| Formula | Space group | Theory | Compression modulus [GPa] |
|---|---|---|---|
| orthorhombic Cd<sub>2</sub>Zn<sub>3</sub>Se<sub>4</sub>Te | Imm2 | PBEsol | 56 |
| trigonal TiW<sub>3</sub>S<sub>6</sub>Te<sub>2</sub> | P3m1 | rVV10 | 52 |
| orthorhombic Zn<sub>3</sub>Cu | Pmmm | PBEsol | 108 |
| trigonal SrCaCu<sub>2</sub>Ga<sub>2</sub> | P-3m1 | PBEsol | 53 |
| tetragonal ScInAl<sub>2</sub>N<sub>4</sub> | P-4m2 | PET-MAD-S 1.6 (machine-learned potential) | 171 |
| orthorhombic HfPb<sub>2</sub>GeO<sub>8</sub> | Immm | PBEsol | 170 |
| Ti3Co2Ga3 | P-62m | MACE-MPA-0 (machine-learned potential) | 144 |
| PbGe7 | P3m1 | PBEsol | 58 |
| monoclinic Ga<sub>2</sub>AlB<sub>2</sub>N<sub>5</sub> | Cm | PBEsol | 233 |
| orthorhombic Cs<sub>4</sub>AuBr<sub>3</sub> | Cmmm | PBEsol | 12 |
| trigonal Sn<sub>2</sub>Cd<sub>4</sub>SeTe<sub>5</sub> | P3m1 | r2SCAN | 52 |
| tetragonal Mo<sub>3</sub>CuAl<sub>4</sub> | P4/mmm | PET-OMAD-S (machine-learned potential) | 172 |